crystal	space group	functional	average bond length from Mn to its 15 closest atoms [Å]
Co2MnWP2	Pmn21, no. 31	DFT (PBE)	2.737
MnFe3Co4B4	Amm2, no. 38	DFT (PBEsol)	2.441